BaH2TeO2F4 in Pmn21, Al substituting for Te, 1 in 4 by hybrid DFT (HSE06) → substitution energy -3.93 eV
In₄AlP₃As₂ in Cm, #8, Si replacing As, 1-in-6 replacement by DFT (PBEsol) (remark: doubtful) → substitution energy 1.63 eV